Computed values

We ran LAK on r2SCAN geometries on an H atom (of a hydroxyl; nearest O at 0.981 and 2.05 Å; its O has Ga at 2.03 Å (which has 5 O), In at 2.08 Å (4 O)) at interstitial H (charge +1; as a hydroxyl; nearest metals Ga at 2.4 Å, In at 2.7 Å, Ga at 2.8 Å, Zn at 2.9 Å and In at 3.5 Å) in amorphous InGaZnO4 of low density (5.53 g/cm³) (remark: such values missed their lab check, which had only other elements; a learned potential made the glass) and found that its ²H QCC (C_Q) is 0.252 MHz and its EFG tensor asymmetry is 0.09.